Computed values

Formula	Symmetry	System	Functional	out-of-plane strain ε_⊥ for the (0001) orientation [%]
MnS	R-3m	+0.8% biaxial strain in the (0001) plane	DFT (PBEsol)	-0.720
barium manganese trioxide	P63mc	+1.5% biaxial strain in the (0001) plane	DFT (PBEsol)	0.005
ReMoS2Te2	P3m1	+1% biaxial strain in the (0001) plane	PBE+D3(BJ)	-0.679
InGa3Te4	P3m1	+1% biaxial strain in the (0001) plane	PBE+D3(BJ)	-0.583
Ti5Pt5Ge3Si2	R3m	+1.2% biaxial strain in the (0001) plane	DFT (PBEsol)	-0.900
HgCd7S6Te2	P3m1	+1% biaxial strain in the (0001) plane	DFT (PBEsol)	-0.871
In5Sn	R32	-1% biaxial strain in the (0001) plane	DFT (PBEsol)	1.212
Sn2Si2CGe3	R3m	-1% biaxial strain in the (0001) plane	DFT (PBEsol)	0.424
K5AgS3	P-62m	-3% biaxial strain in the (0001) plane	DFT (PBEsol)	0.081
InAl3O6	R3	-2% biaxial strain in the (0001) plane	DFT (PBEsol)	1.294
Mg3P2	P-3m1	-1% biaxial strain in the (0001) plane	DFT (PBEsol)	0.634
Pd2SeTe	P-6m2	-1% biaxial strain in the (0001) plane	DFT (PBE)	1.123